DFT results

Calculations on RuO4 adsorbed on a full inhibitor layer of 1,2,4-triazole (bound by triazole + OH* → C2H2N3* + H2O; 3.4 per nm²) on amorphous SiO2 surface with an OH density of 4.1 nm⁻² (1.45 nm² supercell) with transition-state theory on HSE06-D3(BJ)//r2SCAN+rVV10 (remark: not checked against measurements; one patch of a glass that a learned potential made; the slab has a lower form; with estimated vibrations) yield an activation energy of non-dissociative desorption at 250 °C (Arrhenius) of 0.39 eV, a common logarithm of k_des in s⁻¹ for the molecularly adsorbed species leaving intact at 150 °C of 10.7, a common logarithm of k_des in s⁻¹ for the molecularly adsorbed species leaving intact at 250 °C of 11.6 and a common logarithm of k_des in s⁻¹ for the molecularly adsorbed species leaving intact at 350 °C of 12.2.
With r²SCAN, we obtain for interstitial H at the coincidence interface of Al3Sc(111) with Si-terminated 3C-SiC(111) (1 solute per 1.16 nm², 4:13 surface unit cell match, twist angle 13.9°, SiC strain 4.1% and 4.1%) (remark: not checked against measurements; an idealized interface, with no sites tried inside the SiC; the conductor would break within itself first) an E_seg^FS, interstitial solute from bulk Al3Sc to the Al3Sc fracture surface (negative = bound) of -1.23 eV.
Calculations on the reaction OH* + AcOH → OAc* + H2O (AcOH = acetic acid) on hydroxylated monoclinic ZrO2(-111), with 4.5 bridging OH per nm² (1.33 nm² cell) with HSE06-D3(BJ)//r2SCAN+rVV10 (remark: not checked against measurements; the product isn't quite the equation's) yield a reaction energy with the products still adsorbed, referenced to the separated reactants of -1.67 eV and a ΔE, separated reactants → separated products of -1.20 eV.
Calculations on the gas-phase dissociative electron attachment e⁻ + Al(OMe) → Al + OCH3⁻ with ωB97M-V//ωB97X-D3(BJ) (remark: not checked against measurements) yield a reaction threshold energy from thermochemistry at 0 K of 3.61 eV.
Calculations on a free-standing (-111) film of 6 cation layers cut from monoclinic (P21/c) HfO2 (bare, doped with 1 Al for Hf and 1 interstitial H per 44 Å² cell, dopants in the middle layers) with r2SCAN+rVV10 (remark: not checked against measurements) yield a reaction energy for Al doping that consumes corundum and H2O and yields monoclinic HfO2 of 1.113 eV per Al and an unsigned change in vacuum-level step relative to the undoped film of 0.26 eV.
With HSE, we obtain for V_O defect in the interface region of Si2N2O on Si(001) (interface 2, depth 2.3 Å into a-Si2N2O, 2 silicon neighbors) (remark: one site in one model) a net spin polarization N↑ − N↓ in charge state +1 of 1 Bohr magnetons, a nearest Si–Si spacing across the vacancy for q = +1 of 4.48 Å and a Hirshfeld spin moment of the Si atom carrying the most spin, charge state +1 of 0.54 Bohr magnetons.
Calculations on butanethiol adsorbed on Ru(0001) with 1 ML of H in fcc hollow sites (surface cell area 1.01 nm², p = 10 Pa) with transition-state theory on rev-vdW-DF2//r2SCAN+rVV10 (remark: not checked against measurements) yield a log10 of the equilibrium site occupancy (fraction of sites) by the intact molecule at 250 °C, neglecting reactions of -8.1.
With optB88-vdW//rev-vdW-DF2, we obtain for ScCl3* + H* -> ScCl2* + HCl* on Al/Sc-terminated Al3Sc (111) (remark: the same calculation in rev-vdW-DF2 missed its lab check; no saddle, and the path may rise further) a proposed-path barrier height with the reactants adsorbed far apart as the zero of energy of 2.55 eV.
Calculations on Al substituting for Sc at the coincidence interface of Al3Sc(111) with Ti-terminated TiN(111) (one antisite atom per 0.87 nm², matched at 1:4 surface cells, rotated by 0°, TiN strained by -3.4% and -3.4%) with GGA-PBEsol (remark: the same calculation in r2SCAN missed its lab check; an idealized interface, with no sites tried inside the TiN; the conductor would break within itself first) yield a per-antisite change in the ideal work of separation (Rice–Wang), TiN fracture surface, negative if embrittling of 1.49 eV.
With HSE06 (partly with r2SCAN force constants) + T-matrix and Boltzmann transport, we obtain for Ca_In in bixbyite indium oxide (1 × 10²⁰ cm⁻³ defects in the -1 charge state on C2 indium sites, excluding phonon scattering by free carriers) (remark: the same calculation in r2SCAN missed its lab check on dopants that give free carriers) an average phonon-defect scattering rate at 0.5 THz due to the mass difference only of 0.0061 ns⁻¹, an average phonon-defect scattering rate at 1 THz due to the mass difference only of 0.092 ns⁻¹, an average phonon-defect scattering rate at 1.5 THz due to the mass difference only of 0.45 ns⁻¹, an average phonon-defect scattering rate at 2 THz due to the mass difference only of 1.4 ns⁻¹, an average phonon-defect scattering rate at 3 THz due to the mass difference only of 7.2 ns⁻¹ and an average phonon-defect scattering rate at 4 THz due to the mass difference only of 28 ns⁻¹.
With RPBE, we obtain for an isolated Rh adatom on Rh(111) with 0.25 ML of Si substituted into the surface layer (remark: not checked against measurements; the added element's arrangement is assumed) a lowest hopping diffusion barrier of 1.025 eV and an exchange diffusion barrier with a surface atom of 0.741 eV.
With r2SCAN-D4//ωB97X-D3(BJ), we obtain for the gas-phase ion-pair formation e⁻ + Si(SiH3)F3 → SiF3⁻ + SiH3⁺ + e⁻ (remark: not checked against measurements) a reaction threshold energy from thermochemistry at 0 K of 9.46 eV.
Calculations on gaseous AsS2⁻ (singlet, anion of: arsenic disulfide) with ωB97X-D3(BJ) yield an ω_harm (mode 1 of 3, numbered by increasing wavenumber) of 201 cm⁻¹, an ω_harm (mode 2 of 3, numbered by increasing wavenumber) of 516 cm⁻¹ and an ω_harm (mode 3 of 3, numbered by increasing wavenumber) of 520 cm⁻¹.
Calculations on the aqueous conversion of [As(C2H4NO2)(OH)5]⁻ (octahedral, singlet, ligand bound by 1 amine N) to [AsO2(C2H4NO2)(OH)]⁻ (tetrahedral, singlet, ligand bound by 1 amine N) (balanced by liquid water; ligand, in any protonation state: glycinate) with LC-ωPBE-D3(BJ)/SMD//B3LYP-D4 with no outer waters (remark: not checked against measurements) yield a Gibbs energy change under standard-state conditions at 25 °C of -7.0 kJ mol⁻¹.
With detailed balance with unit sticking on rev-vdW-DF2, we obtain for the NH3 adsorbate on a Mo/Si-terminated (110) slab of tetragonal MoSi2 (remark: this method missed its lab check on binding energies) a log10 k_des (s⁻¹) at 200 °C of 3.6, a log10 k_des (s⁻¹) at 300 °C of 5.6 and a log10 k_des (s⁻¹) at 400 °C of 7.0.
Calculations on theta-tantalum nitride (single-crystalline, specularity parameter p = 0, average over crystal orientations) with r2SCAN+SOC + a Boltzmann size-effect model (remark: not checked against measurements; its bulk resistivity comes from a calculation that missed its lab check) yield a line resistivity at 295 K (5 nm CD, aspect ratio 1) of 1480 μΩ·cm, a line resistivity at 295 K (10 nm CD, aspect ratio 1) of 809 μΩ·cm, a line resistivity at 295 K (20 nm CD, aspect ratio 1) of 455 μΩ·cm and a line resistivity at 295 K (50 nm CD, aspect ratio 1) of 223 μΩ·cm.